{"formula": "OH-terminated α-cristobalite SiO₂(101) with 4.9 OH nm⁻² as single silanols", "case": "reaction O-H* + SnCl4 → O-SnCl3* + HCl (first ligand exchange), 1.63 nm² cell", "xc": "transition-state theory on rev-vdW-DF2//r2SCAN+rVV10", "remark": "r2SCAN+rVV10 missed its lab check on barriers; the products lie above the transition state", "log_10 k(300 °C) for barrier crossing by the adsorbed reactant (k in s⁻¹)": 5.0, "log_10 k(400 °C) for barrier crossing by the adsorbed reactant (k in s⁻¹)": 6.1}
{"formula": "Ge(100)-(2×1) with H-saturated dimers (1 H on each dimer Ge)", "case": "recoil ejection of Ge from the surface, kick along the outward normal to the Ge atom, which has 4 Ge-Ge bonds to the surface and lies 2.72 Å below the highest atom, 1.28 nm² cell at 0 K, one trajectory after a recoil of 10.96 eV", "xc": "r2SCAN molecular dynamics", "magnetic moment from the spin density inside the Ge's atomic spheres at a simulation time of 268.82 fs [μB]": 0.73}
{"formula": "the gas-phase protolysis NbH3Cp2 + HI → NbH2Cp2I + H2", "xc": "PW6B95-D3(BJ)//ωB97X-D3(BJ)", "remark": "the same calculation in ωB97M-V missed its lab check on transition metals' reaction enthalpies", "ΔH_rxn at 298 K [kJ/mol]": -102.6}
{"formula": "(100)-oriented orthorhombic Hf₀.₅Zr₀.₅O₂ on amorphous SiO₂", "case": "Si atom (bonded to 2 O at 1.65 to 1.74 Å, 1 Hf at 2.60 Å and 1 Zr at 2.76 Å; 1.0 Å from the defect's centre; 0.1 Å into the amorphous SiO2 from the interface) at an O vacancy (charge -2; 0.4 Å into the orthorhombic Hf0.5Zr0.5O2 from the interface) in a stack", "xc": "HSE06 ΔSCF", "remark": "atoms' shifts narrowly missed their lab check; one small model of the interface; the alloy is an ordered stand-in; the frozen core made Si's shifts 12% too large in test molecules", "Si 2p core-level shift relative to the same atom in the defect-free structure [eV]": -4.15}
{"formula": "(011̄2) GaF₃ with one additional GaF₃ unit", "case": "reaction Ga* + F* + HBr(g) → GaBr* + HF(g) at the added Ga atom (originally bonded to 6 F), 2.01 nm² cell", "xc": "r2SCAN+rVV10", "remark": "not checked against measurements", "ligand-uptake reaction energy [eV]": -0.43}
{"formula": "hexagonal GaN", "case": "iridium in an interstitial position, charge +2, spin 1/2, about Cs symmetry, nucleus: N with 1 Ir at 1.74 Å and 2 Ga at 1.90 to 2.12 Å, 1.74 Å from the atom with the most spin", "xc": "r2SCAN on HSE06 geometries", "remark": "this charge is never the stable one; the sign means little, as η is near 1", "¹⁴N nuclear quadrupole coupling constant [MHz]": -2.48}
{"formula": "ZrSiO₄", "sg": "I4₁/amd, No. 141", "case": "phosphorus-on-silicon substitution, charge 0, spin 1/2, about Cs symmetry, nucleus: O with 1 Si at 1.63 Å and 2 Zr at 2.09 to 2.33 Å, 2.33 Å from the atom with the most spin", "xc": "HSE06", "remark": "this charge is never the stable one", "isotropic hyperfine parameter a for ¹⁷O [MHz]": 1.39, "uniaxial hyperfine constant b of the oxygen-17 nucleus (A∥ = a + 2b) [MHz]": -0.65, "¹⁷O quadrupole coupling constant [MHz]": -3.12, "η": 0.61, "∫(ρ↑ − ρ↓) dV over the atom's Voronoi cell [electrons]": 0.010}
{"formula": "wurtzite ZnO", "sg": "P6₃mc, No. 186", "case": "sulfur-copper pair (S_O–Cu_Zn), charge +1, spin 1, about Cs symmetry, nucleus: O with 4 Zn at 1.95 to 1.98 Å, 5.34 Å from the atom with the most spin, mean of 2 alike", "xc": "r2SCAN on HSE06 geometries", "remark": "another electronic state than HSE06's; in a test radical the isotropic part was over 25% off the all-electron value", "isotropic hyperfine parameter a for ¹⁷O [MHz]": -3.27, "uniaxial hyperfine constant b of the oxygen-17 nucleus (A∥ = a + 2b) [MHz]": -1.97}
{"formula": "a-InZnO (In:Zn = 1:5)", "case": "O atom (bonded to 4 Zn; to 5 Zn without the defect; 3.40 Å from the defect) at an O vacancy holding one H (charge +1; as H on metal; the missing O was bonded to 4 Zn; nearest metals Zn at 1.9 Å, Zn at 2.0 Å, Zn at 2.1 Å, Zn at 3.1 Å and Zn at 3.1 Å)", "xc": "r2SCAN", "remark": "such values missed their lab check; a learned potential made the glass; the sign means little, as η is near 1", "C_Q(¹⁷O) [MHz]": -2.75, "quadrupole asymmetry parameter η": 0.95}
{"formula": "Cu", "sg": "Fm-3m", "case": "Co-S pair (Co on Cu's site and S on Cu's site), 108-site supercell, 3.59 Å apart, on lattice sites 3.57 Å apart, sharing 4 host neighbours", "xc": "r2SCAN", "change in relaxation volume upon pair formation [Å^3]": 0.0, "maximum displacement d_max of the host atoms [Å]": 0.04, "Bader charge on Co [e]": 0.19, "d_min(Co-Cu) [Å]": 2.52, "distance of the cobalt atom from its nominal lattice position [Å]": 0.03, "Bader charge on S [e]": -0.75}
{"formula": "reaction Rh(acac)(cod)* → Rh(cod)* + acac* on Rh(211) precovered with 7.9 NH per nm²", "case": "1.78 nm² cell, acac: acetylacetonate, cod: 1,5-cyclooctadiene", "xc": "rev-vdW-DF2", "remark": "this method missed its lab check on clean surfaces' barriers", "forward activation barrier from the adsorbed reactant [eV]": 0.98}
{"formula": "monoclinic ZrO2", "sg": "P21/c", "case": "N on O's site next to Y on Zr's site, charge -1, spin 1/2, on the O site with 4 Zr at a mean 2.21 Å, about C1 symmetry, nucleus: O with 2 Zr at 2.01 to 2.10 Å and 1 Y at 2.18 Å, 2.68 Å from the atom with the most spin", "xc": "HSE06", "remark": "this charge is never the stable one", "local p-channel spin population (PAW-sphere projection) [electrons]": 0.023}
{"formula": "3L MoS₂/WS₂/MoS₂ (AbA BcB AbA, bottom → top)", "case": "sites lettered from the bottom, anions in capitals, strained to a common lattice", "xc": "optB86b-vdW", "remark": "not checked against measurements; this method probably binds layers somewhat too strongly", "interlayer binding energy Eb per interface [meV Å⁻²]": 24.97}
{"formula": "HfF4(100) with one added HfF4 unit", "case": "added Hf atom (originally bonded to 6 F) carrying 2 CO, 1.52 nm² cell", "xc": "r2SCAN+rVV10", "Bader charge q of the hafnium atom [e]": 2.85, "total Bader charge of the ligands [e]": 0.14, "displacement of the Hf atom away from the surface [Å]": -0.05, "minimum Hf-surface bond length [Å]": 1.97, "residual coordination number of the Hf atom to the surface": 4}
{"formula": "Si(100)-(2×1) with Br-saturated dimers (1 Br on each dimer Si)", "case": "one impact of a neutral 25 eV Cl atom, incident along the normal, aimed at a point 0.1 Å from the highest Si atom, on a line that passes 0.77 Å from Br 2.1 Å above the top and 0.10 Å from Si at the top, slab at 0 K, depths below the host's highest atom, negative above it", "xc": "r2SCAN molecular dynamics", "remark": "one trajectory, not a mean", "distance from the projectile to the nearest atom at 0.8 fs [Å]": 3.84, "distance from the projectile to the nearest atom at 6.1 fs [Å]": 3.23, "distance from the projectile to the nearest atom at 11.5 fs [Å]": 2.62, "distance from the projectile to the nearest atom at 16.9 fs [Å]": 2.03, "distance from the projectile to the nearest atom at 22.9 fs [Å]": 1.54, "distance from the projectile to the nearest atom at 25.2 fs [Å]": 1.50}
{"formula": "MgZn₃Se₄", "sg": "P4̄3m, No. 215", "case": "tellurium-on-selenium substitution, an ordered alloy", "xc": "r2SCAN", "tellurium Bader net charge at a total defect charge of 0 [e]": -0.85}
{"formula": "In₂O₃ with an amorphous structure", "case": "H atom (neighbours In at 1.84 Å (which has 4 O), In at 2.00 Å (5 O); nearest O at 2.50 and 2.50 Å) at interstitial H (charge -1; as H on metal; nearest metals In at 1.8 Å, In at 2.0 Å, In at 3.1 Å, In at 3.2 Å and In at 3.2 Å)", "xc": "HSE06 on r2SCAN geometries", "remark": "such values missed their lab check, which had only other elements; a learned potential made the glass; usually not the lowest form at this charge", "²H quadrupolar coupling constant (C_Q) [MHz]": 0.069, "quadrupole asymmetry parameter η": 0.04}
{"formula": "Ir(CO)₂(acac) adsorbed on the (100) facet of Ir", "case": "acac: acetylacetonate", "xc": "RPBE//rev-vdW-DF2", "remark": "the same calculation in rev-vdW-DF2 missed its lab check on binding energies", "adsorption free energy in the harmonic approximation at 200 °C and 10 Pa [eV]": 0.42, "adsorption free energy in the harmonic approximation at 300 °C and 10 Pa [eV]": 0.73, "adsorption free energy in the harmonic approximation at 400 °C and 10 Pa [eV]": 1.04}
{"formula": "sapphire (Al₂O₃)", "case": "niobium-on-aluminum substitution, charge +1, spin 1/2, about C1 symmetry, nucleus: Al with 6 O at 1.82 to 2.01 Å, 2.87 Å from the atom with the most spin", "xc": "HSE06", "remark": "the isotropic part lacks core polarization", "smallest-magnitude principal value of the ²⁷Al hyperfine tensor [MHz]": 13.2, "²⁷Al principal hyperfine constant Aii (middle in magnitude) [MHz]": 13.5, "largest-magnitude principal value of the ²⁷Al hyperfine tensor [MHz]": 15.6}
{"formula": "dissociation of adsorbed SiH₃N(CH₃)₂ to adsorbed SiH₂N(CH₃)₂ and H on Sc/Si-terminated ScSi(010) (unit cell with c < a < b)", "xc": "optB88-vdW//rev-vdW-DF2", "remark": "the same calculation in rev-vdW-DF2 missed its lab check; no saddle, as the path falls straight to the products", "forward barrier on the proposed reaction coordinate, measured from the adsorbed reactant [eV]": 0.02, "energy of the highest point on the proposed path relative to the gas-phase reactant [eV]": -1.71}
{"formula": "amorphous mixed oxide of indium, gallium and zinc in the atomic proportions 2:1:2", "case": "O atom (bonded to 1 In, 1 Ga and 2 Zn; to 1 Ga and 2 Zn without the defect; 2.78 Å from the defect) at an O vacancy (charge +2; the missing O was bonded to 2 In, 1 Ga and 1 Zn; nearest metals Ga at 2.1 Å, Zn at 2.4 Å, In at 2.4 Å, In at 2.7 Å and Ga at 3.0 Å)", "xc": "r2SCAN", "remark": "such values missed their lab check; a learned potential made the glass; includes a lasting rearrangement of the glass", "C_Q(¹⁷O) [MHz]": 2.97, "quadrupole asymmetry parameter η": 0.30}
{"formula": "elementary step CH₃CH(CH₃)OH* → CH₃C(CH₃)OH* + H* over Ru(0001) in the presence of 1.3 adsorbed PhEt molecules per nm²", "case": "1.59 nm² cell, PhEt: ethylbenzene", "xc": "harmonic transition-state theory on rev-vdW-DF2", "remark": "this method missed its lab check on clean surfaces' barriers; any barrier to entering the layer is left out; may be too fast, as any rise to the separated fragments isn't counted", "common logarithm of the reaction probability per surface collision from the gas phase at 300 °C, layer blocking not included": -3.1}
{"formula": "Mo(110)/monoclinic HfO₂(010)/Mo(110) with an excess of 5.6 O atoms nm⁻²", "case": "O atom (bonded to 1 Ti at 1.92 Å, 1 Mo at 2.01 Å and 1 Hf at 2.05 Å; bonded to the added Ti; 1.9 Å into the monoclinic HfO2(010) from the electrode's outer plane) at Ti on Hf's site (3.2 Å into the monoclinic HfO2(010) from the electrode's outer plane) in a stack", "xc": "LAK ΔSCF on r2SCAN geometries", "remark": "atoms' shifts narrowly missed their lab check; one small model of the interface; the oxide's binding energies are probably too high", "O 1s CEBE (zero at EF, scale calibrated to one measured line) [eV]": 529.94}
{"formula": "Al(Me-amd)(C2H5) adsorbed on Al/Cu-terminated θ-CuAl2(101)", "case": "Me-amd: N,N'-dimethylacetamidinate", "xc": "rev-vdW-DF2", "sum of net atomic Bader charges over the adsorbate [e]": 0.37, "work function shift on adsorption at 1 adsorbate per 1.41 nm² [eV]": -1.07, "maximum harmonic vibrational wavenumber of the adsorbate [cm^-1]": 3047}
{"formula": "shorted FeCAP made of (001)-oriented Pca21 Hf₀.₅Zr₀.₅O₂ and W(110) electrodes", "case": "8 cation planes thick, ordered alloy, bcc W strained to fit the film, abrupt single-domain model, polarization counted from cubic fluorite, with Sr in place of all the outermost cations and 1 O removed for each outermost cation at its top interface, polarized toward the top interface", "xc": "r2SCAN+rVV10", "remark": "not checked against measurements; the film became distorted at an interface", "out-of-plane polarization change ΔPz from cubic fluorite to the film-center structure at zero field [μC/cm²]": 65.6, "displacement field D in the middle of the film [μC/cm²]": 67.3, "out-of-plane strain εzz in the middle of the film (vs. bulk at the same in-plane lattice constants) [%]": -1.1, "average out-of-plane polar off-centering of cations relative to anions in the bulk [Å]": 0.29}
{"formula": "TS2 (Ge(OH)₃-OGe(OH)₃ + HF, Ge–O cleavage, GeO₂ cluster model, aq.)", "case": "no further explicit waters, etchant at 1 mol/L, associative path; at this point: Ge-O breaks and H transfer", "xc": "ωB97M-V/SMD//B3LYP-D4", "Ge(central)–O(leaving) Wiberg index": 0.37, "IAO-derived charge of the germanium center [e]": 1.81, "leaving O atom charge (IAO) [e]": -0.90}
{"formula": "amorphous mixed oxide of indium, gallium and zinc in the atomic proportions 3:1:2", "case": "Ga atom (bonded to 4 O; 3.80 Å from the defect) at an O vacancy holding one H (charge -1; as H on metal; the missing O was bonded to 1 In and 2 Zn; nearest metals Zn at 1.8 Å, Zn at 2.0 Å, In at 2.1 Å, In at 3.3 Å and Ga at 3.4 Å)", "xc": "HSE06 on r2SCAN geometries", "remark": "such values missed their lab check; a learned potential made the glass; it may ionize in a larger cell; metals trap two of the electrons, and in HSE06 such forms are almost never as stable as charge +1", "⁷¹Ga quadrupole coupling constant (C_Q) [MHz]": 15.1}
{"formula": "pristine cobalt (0001) substrate", "case": "surface Co atom (bonded to 9 Co, and to Al of the adsorbate; level with the adsorbate-free surface's top heavy atom; one of 3 alike) beside reacted AlMeCl2 (split into CH3Al (on Co) and 2 × Cl (on Co)), coverage 1.19 per nm²", "xc": "RPBE ΔSCF on r2SCAN+rVV10 geometries", "remark": "its lab check passed, but had no case like this; other products may be lower; about the mean of a spin-split line", "XPS chemical shift of Co 2p3/2 from the substrate component [eV]": -0.10}
{"formula": "hydroxylated bixbyite Y2O3(111), with 3.1 bridging OH per nm², after replacing 2.1 OH per nm² by Br", "case": "1.94 nm² cell", "xc": "r2SCAN+rVV10", "remark": "from a provisional projection", "arithmetic mean of the Br-Y ICOHP over added Br atoms bonded to 3 Y [eV]": -2.00, "mean ICOBI per Br–Y bond, added Br with 3 Y neighbors": 0.32}
{"formula": "AlSb", "sg": "F4̄3m, No. 216", "case": "O on Sb's site at the Al core of the 30° Shockley partial, Burgers vector 1/6⟨112⟩, line along ⟨110⟩, glide plane (111), core structure: glide set, with its core atoms paired along the line, one defect per 17.5 Å of line", "xc": "r2SCAN", "remark": "this method missed its lab check in Si; includes the potential of a charged line, which depends on the cell", "binding energy to the dislocation (positive = attractive) for a mid-gap Fermi level, charge state +1 at the core and -1 in the bulk [eV]": 0.83, "segregation energy to the dislocation for charge state +1, sign chosen so that positive means attraction [eV]": 1.28, "segregation energy to the dislocation for charge state -1, sign chosen so that positive means attraction [eV]": 0.92}
{"formula": "Si(OCH₂)(OCH₃)₃ + H₂O abstraction channel of the gas-phase Si(OCH₃)₄ + OH reaction", "xc": "transition-state theory with Eckart tunneling on ωB97M-V//ωB97X-D3(BJ)", "remark": "overstated, as the saddle lies below the reactants", "log10 of the bimolecular rate constant in cm³/(molecule·s) at 100 °C (high-pressure limit)": -11.4, "log10 of the bimolecular rate constant in cm³/(molecule·s) at 200 °C (high-pressure limit)": -11.6, "log10 of the bimolecular rate constant in cm³/(molecule·s) at 300 °C (high-pressure limit)": -11.8, "log10 of the bimolecular rate constant in cm³/(molecule·s) at 400 °C (high-pressure limit)": -11.8}
{"formula": "TiN", "sg": "Fm3̄m, No. 225", "case": "(331) face, unreconstructed, vicinal to Ti-ended (111), second lowest-energy edge termination in PBEsol at midway chemical potentials, whose least coordinated atom is Ti with 2 neighbours, with 0.33 fewer N atoms per period than the crystal and its terraces would have", "xc": "PBEsol", "remark": "not checked against measurements", "WF [eV]": 3.8, "experiment": "TiN (Fm-3m): work function 4.5 eV (approximate value)"}